Calculated properties

thallous chloroplatinate(111) surface in #225, outermost layer TlCl₃, subsurface Pt, from the bulk band edges / r²SCAN+rVV10 / VBM depth below vacuum: 7.06 eV
Cd1 Hg1 Te2(100) surface in #115, outermost layer CdTe, subsurface HgTe, from the bulk band edges / r²SCAN+rVV10 / VBM depth below vacuum: 5.20 eV
Cl12 Cs4 Sb1 Tl1(101) surface in #141, outermost layer a half-occupied layer of Cs₂Cl₂, subsurface TlCl₄, from the bulk band edges / r²SCAN+rVV10 / VBM depth below vacuum: 6.70 eV
stannous monofluorophosphate(102̄) surface in #14, outermost layer F (out of OF), subsurface O (out of OF) and O, from the bulk band edges / r²SCAN+rVV10 / VBM depth below vacuum: 6.97 eV
15R-ZnS in R3m, (01-12) surface, ending in half a plane of Zn over S, Zn, S and Zn, from the bulk band edges / HSE06 / VBM depth below vacuum: 6.98 eV [observed: ZnS (phase not stated): ionisation energy 7.5 eV (photothreshold)]
Mg1 Se2(010) surface in #58, outermost layer Se, subsurface Mg, from the bulk band edges / HSE06 / VBM depth below vacuum: 5.85 eV
C1 Ce3 I5(010) surface in #2, outermost layer I, subsurface I and CeI, from the bulk band edges / r2SCAN / VBM depth below vacuum: 4.01 eV
Ga1 Mg1 Mo1 O4(110) surface in #74, outermost layer a half-occupied layer of Ga, subsurface MgMoO₄, from the bulk band edges / r²SCAN+U / VBM depth below vacuum: 5.43 eV
La1 O8 V2 Y1(101) surface in #119, outermost layer La, subsurface 2 O, from the bulk band edges / r2SCAN / VBM depth below vacuum: 5.27 eV
57R-carborundum(011̄2) surface, outermost layer SiC (out of Si₄C₄), subsurface a half-occupied layer of Si₄C₄, Si₃C₃ (out of Si₄C₄), Si₂C₂ (out of Si₃C₃) and Si₄C₄, from the bulk band edges / HSE06 / VBM depth below vacuum: 6.10 eV [observed: SiC (cubic, F-43m): ionisation energy 7 eV (photoemission threshold)]
H5 K3 O14 P4(100) surface in #15, outermost layer a half-occupied layer of H, subsurface O, from the bulk band edges / HSE06 / VBM depth below vacuum: 8.73 eV
Ba3 O20 Si4 Te1 Zn6(010) surface in #12, outermost layer a half-occupied layer of O, subsurface Si₂O₄, from the bulk band edges / HSE06 / VBM depth below vacuum: 7.91 eV